rigid-ion Morse (force field) gives Ba2SnTiO6 [P4/mmm] (-1% biaxial strain in the (110) plane) a strain energy per atom of 2.810 meV/atom and an average in-plane stress (tensile positive) of -3.399 GPa.

GGA-PBEsol gives 8H-SZn (+0.5% biaxial strain in the (10-10) plane) a strain energy per atom of 0.309 meV/atom and an average in-plane stress (tensile positive) of 0.690 GPa.

SevenNet-0 (machine-learned potential) predicts that orthorhombic CMoN4Ti4 [Imm2, #44] (+2.25% uniaxial strain along [010]) has a strain energy per atom of 6.822 meV/atom and a uniaxial normal stress (compression negative) of 9.638 GPa.

PET-MAD-S 1.6+D3(BJ) (machine-learned potential) predicts that cristobalite-type AsBO4 (+2% biaxial strain in the (110) plane) has a strain energy per atom of 3.831 meV/atom and an average in-plane stress (tensile positive) of 2.676 GPa.